hydroxylated α-cristobalite SiO2(101) (single silanols, 4.9 OH/nm²), C atom (in C6H19AlN3; bonded to 3 H and N; C-N 1.48 Å; one of 2 alike) of reacted Al(NMe2)3 (turned into C6H19AlN3 (with H from the slab, on O)), adsorbed at an areal density of 0.61/nm² by r²SCAN ΔSCF on r²SCAN+rVV10 geometries (remark: its lab check passed, but had no case like this; other products may be lower) → core-level C 1s binding energy (from the vacuum level of the adsorbate-free surface, calibrated to one measured line) 291.84 eV
Ru(0001) with 1 ML of H in fcc sites, C atom (in CHF3, which has no bond to the surface; bonded to H and 3 F) of reacted CF3 (turned into CHF3 (with H from the slab, with no bond to the surface)), adsorbed at an areal density of 0.99/nm² by PBEsol ΔSCF on r²SCAN+rVV10 geometries (remark: its lab check passed, but had no case like this; other products may be lower) → core-level C 1s binding energy (from the Fermi level, calibrated to one measured line) 291.63 eV
uncovered (110) face of molybdenum, C atom (bonded to H, 2 C and Ru, and to Mo of the surface; one of 2 alike) of intact adsorbed RuCp2, adsorbed at an areal density of 0.89/nm² by r²SCAN ΔSCF on r²SCAN+rVV10 geometries (remark: its lab check passed, but had no case like this; partly dissociated, with a bond stretched by over 18%) → core-level C 1s binding energy (from the Fermi level, calibrated to one measured line) 284.31 eV
hydroxylated m-HfO2(-111) slab with 2.3 singly coordinated and 2.3 bridge-bonded OH groups per nm² of surface, C atom (bonded to O and Mo; one of 5 alike) of intact adsorbed Mo(CO)6, adsorbed at an areal density of 0.76/nm² by HSE06 ΔSCF on r²SCAN+rVV10 geometries (remark: its lab check passed, but had no case like this; a bond of the surface opens) → core-level C 1s binding energy (from the vacuum level of the adsorbate-free surface, calibrated to one measured line) 292.03 eV